Simulation summary

amorphous indium-gallium oxide (1:5 In:Ga), Ga atom (bonded to 4 O at 1.84 to 1.88 Å) (the lower in coupling of 2 such), defect-free, quenched sample 8 / DFT-r2SCAN (remark: such values missed their lab check; a learned potential made the glass) / quadrupole coupling C_Q of ⁷¹Ga: -15.9 MHz / field-gradient asymmetry η: 0.61
amorphous In-Ga-Zn oxide (In:Ga:Zn = 2:3:1), Ga atom (bonded to 5 O; to 4 O without the defect; 3.22 Å from the defect) at interstitial H (charge -1; as H on metal; nearest metals In at 1.8 Å, Ga at 1.9 Å, In at 2.5 Å, Zn at 2.6 Å and In at 3.2 Å) / DFT-r2SCAN (remark: such values missed their lab check; a learned potential made the glass; usually not the lowest form at this charge) / quadrupole coupling C_Q of ⁷¹Ga: 11.2 MHz / field-gradient asymmetry η: 0.51
amorphous Ga-Zn oxide (Ga:Zn = 1:1), Ga atom (bonded to 4 O; 3.78 Å from the defect) at an O vacancy holding two H (charge 0; as two H on metals; the missing O was bonded to 2 Ga and 1 Zn; nearest metals Ga at 1.8 Å, Ga at 2.1 Å, Zn at 2.1 Å, Ga at 3.5 Å and Zn at 3.7 Å) / DFT-r2SCAN (remark: such values missed their lab check; a learned potential made the glass) / quadrupole coupling C_Q of ⁷¹Ga: -20.6 MHz / field-gradient asymmetry η: 0.72
amorphous mixed oxide of indium, gallium and zinc in the atomic proportions 1:4:1, Ga atom (bonded to 4 O and 1 H; to 5 O without the defect; 1.78 Å from the defect) at an O vacancy holding two H (charge +2; as one H on metal and a hydroxyl; the missing O was bonded to 1 In, 1 Ga and 1 Zn; nearest metals Ga at 2.1 Å, Zn at 2.2 Å, In at 2.7 Å, Ga at 2.8 Å and Zn at 3.1 Å) / HSE06 on r2SCAN geometries (remark: such values missed their lab check; a learned potential made the glass) / quadrupole coupling C_Q of ⁷¹Ga: 9.9 MHz
amorphous gallium-zinc oxide (2:1 Ga:Zn), Ga atom (neighbours O at 1.83, 1.88 and 1.90 Å; H at 1.56 Å; nearest metal Ga at 3.00 Å; 1.56 Å from the defect) at interstitial H (charge -1; as H on metal; nearest metals Ga at 1.6 Å, Ga at 2.7 Å, Zn at 3.0 Å, Zn at 3.0 Å and Ga at 3.1 Å) / DFT-r2SCAN (remark: such values missed their lab check; a learned potential made the glass; usually not the lowest form at this charge; the sign means little, as η is near 1) / quadrupole coupling C_Q of ⁷¹Ga: -16.8 MHz / field-gradient asymmetry η: 0.97
amorphous gallium-zinc oxide (5:1 Ga:Zn), Ga atom (bonded to 4 O; to 5 O without the defect; 2.15 Å from the defect) at an O vacancy (charge +2; the missing O was bonded to 3 Ga; nearest metals Ga at 2.0 Å, Ga at 2.1 Å, Ga at 2.7 Å, Ga at 2.7 Å and Zn at 3.2 Å) / LAK on r2SCAN geometries (remark: such values missed their lab check; a learned potential made the glass) / quadrupole coupling C_Q of ⁷¹Ga: 14.3 MHz
amorphous indium-gallium oxide (1:2 In:Ga), Ga atom (bonded to 5 O; 3.68 Å from the defect) at interstitial H (charge -1; as a hydroxyl; nearest metals Ga at 2.4 Å, Ga at 2.5 Å, Ga at 2.5 Å, In at 2.9 Å and Ga at 3.2 Å) / LAK on r2SCAN geometries (remark: such values missed their lab check; a learned potential made the glass; metals trap two of the electrons, and in HSE06 such forms are almost never as stable as charge +1; the sign means little, as η is near 1) / quadrupole coupling C_Q of ⁷¹Ga: -14.7 MHz
amorphous indium-gallium oxide (2:1 In:Ga), Ga atom (bonded to 4 O at 1.84 to 1.90 Å), defect-free, quenched sample 5 / HSE06 on r2SCAN geometries (remark: such values missed their lab check; a learned potential made the glass) / quadrupole coupling C_Q of ⁷¹Ga: 16.6 MHz
amorphous indium-gallium oxide (1:1 In:Ga), Ga atom (bonded to 4 O; 3.48 Å from the defect) at interstitial H (charge -1; as H on metal; nearest metals In at 1.8 Å, In at 2.0 Å, Ga at 3.1 Å, Ga at 3.5 Å and Ga at 3.7 Å) / LAK on r2SCAN geometries (remark: such values missed their lab check; a learned potential made the glass; usually not the lowest form at this charge) / quadrupole coupling C_Q of ⁷¹Ga: 22.2 MHz
a-InGaZnO4 cooled at a rate of 3 × 10¹² K/s, Ga atom (bonded to 4 O; 3.88 Å from the defect) at an O vacancy with one H 2.3 Å away (charge -1; as H on metal; the missing O was bonded to 2 In and 1 Ga; the metals nearest to the vacant site are Ga at 1.4 Å, In at 1.8 Å, In at 2.2 Å, Ga at 3.3 Å and Zn at 3.5 Å) / HSE06 on r2SCAN geometries (remark: such values missed their lab check; a learned potential made the glass; metals trap two of the electrons, and in HSE06 such forms are almost never as stable as charge +1) / quadrupole coupling C_Q of ⁷¹Ga: -14.4 MHz
am-Ga2O3, Ga atom (bonded to 4 O at 1.83 to 1.96 Å), defect-free, quenched sample 7 / HSE06 on r2SCAN geometries (remark: such values missed their lab check; a learned potential made the glass) / quadrupole coupling C_Q of ⁷¹Ga: 23.4 MHz
amorphous mixed oxide of indium, gallium and zinc in the atomic proportions 1:2:1, Ga atom (neighbours O at 1.80, 1.84 and 1.92 Å; H at 1.59 Å; nearest metal Ga at 2.79 Å; 1.59 Å from the defect) at an O vacancy holding one H (charge -1; as H on metal; the missing O was bonded to 1 In and 2 Ga; nearest metals Ga at 1.9 Å, In at 2.0 Å, Ga at 2.5 Å, Zn at 2.7 Å and In at 3.1 Å) / LAK on r2SCAN geometries (remark: such values missed their lab check; a learned potential made the glass; metals trap two of the electrons, and in HSE06 such forms are almost never as stable as charge +1; includes a lasting rearrangement of the glass) / quadrupole coupling C_Q of ⁷¹Ga: 22.2 MHz / field-gradient asymmetry η: 0.50
amorphous mixed oxide of indium, gallium and zinc in the atomic proportions 3:2:1, Ga atom (bonded to 4 O at 1.81 to 1.87 Å), defect-free, quenched sample 3 / DFT-r2SCAN (remark: such values missed their lab check; a learned potential made the glass) / quadrupole coupling C_Q of ⁷¹Ga: -15.3 MHz / field-gradient asymmetry η: 0.76